{"compound": "clean Si(100)-p(2×2) asymmetric-dimer surface after addition of 13.5 F/nm²", "system": "one impact of a neutral 25 eV He atom, incident along the normal, on a line that passes 0.72 Å from F 1.0 Å above the top and 1.81 Å from Si 0.2 Å below the top, slab at 0 K, depths below the host's highest atom, negative above it", "method": "r2SCAN molecular dynamics", "remark": "one trajectory, not a mean", "potential energy change ΔV at 0.4 fs along the trajectory [eV]": 0.01, "potential energy change ΔV at 2.2 fs along the trajectory [eV]": 0.08, "potential energy change ΔV at 4.1 fs along the trajectory [eV]": 1.00, "potential energy change ΔV at 6 fs along the trajectory [eV]": 6.99, "potential energy change ΔV at 8.6 fs along the trajectory [eV]": 5.92, "potential energy change ΔV at 10.8 fs along the trajectory [eV]": 1.99}